Simulation summary

According to PBEsol, AlPt2SrTi (No. 119) has a lowest Γ-point phonon frequency excluding acoustic modes (imaginary reported as negative) of 103.2 cm⁻¹, a phonon-limited basal-plane resistivity at 300 K of 70.94 μΩ·cm, a phonon-limited electrical resistivity ρ_c at 300 K of 134.6 μΩ·cm, an electron-phonon mass enhancement parameter λ of 0.632 and an electron mean free path at 300 K of 2.201 nm.

According to PBEsol, IrPt4 (I4/m) (remark: without LO-TO splitting) has a highest-frequency Γ mode without LO–TO splitting of 180 cm⁻¹.

At the N12-SX level, Fe2Li3Nb3OsSn3 (No. 44) shows a calculated energy gap of 1.1 eV.

At the PBEsol level, ordered Cd0.8Hg0.2Te (No. 160) (remark: without LO-TO splitting) shows a highest-frequency Γ mode without LO–TO splitting of 157 cm⁻¹.

According to rigid-ion Morse (force field), ordered Ge0.5Sn0.5O2 (No. 14) has a V/N of 11 Å3/atom.

According to PET-OMat-S+D3(BJ) (machine-learned potential), Al3CuP2Te2 (No. 115) has an elastic stiffness c44 of 41.72 GPa, a Poisson's ratio ν_H in the Hill approximation of 0.303, a longitudinal sound velocity v_l (polycrystalline) of 5.262 km/s, a polycrystalline transverse sound velocity of 2.799 km/s and a Θ_D (elastic) of 326.3 K.

According to r2SCAN+SOC, AsAuP (No. 156) (remark: doubtful) has an average Fermi velocity of 10.21 10⁵ m/s.

At the SCAN+rVV10 level, AlPdRhTa (No. 139) shows a V/N of 14 Å3/atom.

According to mBEEF, Al2La2Te (No. 166) has an electronic DOS in a window of about ±0.2 eV centered on the Fermi energy of 0.455 states/eV per atom.

At the PBEsol level, NaTaF6 (Fm-3m) shows a Poisson's ratio ν_H in the Hill approximation of 0.318.

At the r2SCAN level, InBiS2 (P2/c) shows an electronic DOS in a window of about ±0.2 eV centered on the Fermi energy of 0.128 states/eV per atom.

At the r2SCAN+rVV10 level, C3V4 (No. 65) (remark: doubtful: it includes the strain energy of another functional's geometry) shows an enthalpy of formation of -0.6 eV/atom.

According to LDA (VWN), ordered HgS0.25Se0.75 (No. 166) has a calculated energy gap of 0.0 eV.

According to GAM, Cu3Au-type CdPt3 ((001)-plane biaxial strain: +1.6%) (remark: without LO-TO splitting) has a highest-frequency Γ mode without LO–TO splitting of 189 cm⁻¹.

According to PBEsol, Cu6Se8SnW (No. 216) has an enthalpy of formation of -0.3 eV/atom.

According to PBEsol, AlLuO8Ta2 (No. 65) has an ε_s of 56.